## Pd9YZr2 (P4/mmm, no. 123)
GGA-PBEsol results
average DOS within approximately ±0.4 eV of the Fermi level: 0.161 states/eV per atom

## AlRh2Ta (I4/mmm, no. 139), neutral aluminum on the rhodium site, periodic cell with 32 atoms
HSE results
average DOS within approximately ±0.4 eV of the Fermi level: 0.337 states/eV per atom